Compound, Functional, E_bind [eV]
three-coordinate F in the HfO2 layer of a HfO2 (3 nm)/SiO2 (1.6 nm) gate stack with an interface dipole of +0.2 V, HSE06, 0.000